First-principles data

Within PBEsol, Ru6CoCu in Pm-3, no. 200 (on the lattice of Ru6CoAg) is found to have a theoretical band gap Eg of 0.00 eV.

Within HSE06, Cs2Ag2HfSe4 in C222, no. 21 is found to have a theoretical band gap Eg of 2.74 eV.

Within evGW0@r²SCAN, Na2Sb2SeS3 in R-3m, no. 166 (remark: doubtful: the cell's symmetry or starting geometry may have kept it from a lower structure) is found to have a theoretical band gap Eg of 1.52 eV.

Within r²SCAN+SOC, LaMnGe in P4/nmm, no. 129 (+1% uniaxial strain along [001]) is found to have a theoretical band gap Eg of 0.00 eV.

Within r²SCAN+D3(BJ)-ATM, SrZnSi2O6 in R-3, no. 148 is found to have a theoretical band gap Eg of 4.16 eV.

CaAu4In2 in I4/mmm, no. 139 (-3% biaxial strain in the (100) plane) was studied in M06-SX, where its theoretical band gap Eg equals 0.00 eV.

Within LDA, Ag4IrPtNi2Al8 in Fmm2 is found to have a theoretical band gap Eg of 0.00 eV.

ZrNbSnS6 in P-31c, no. 163 was studied in r²SCAN+D3(BJ), where its theoretical band gap Eg equals 0.00 eV.

Within v2-sregTM, Ga4Al2NSb5 in Pm, no. 6 is found to have a theoretical band gap Eg of 0.00 eV.

Within r²SCANh, NiTeMoO6 in P21212, no. 18 (remark: not the ground state) is found to have a theoretical band gap Eg of 3.59 eV.

Within PBEsol, LaAu2Sn in R-3m, no. 166 is found to have a theoretical band gap Eg of 0.00 eV.

C12H4I4O2S4 in P-1, no. 2 (-0.5% biaxial strain in the (100) plane) was studied in rev-vdW-DF2, where its theoretical band gap Eg equals 0.00 eV.